In4SbBi3 (space group No. 107) | PBE+D3(BJ) | energy per atom referenced to the Pmma-ordered phase with 25% unlike pairs 1.052 meV/atom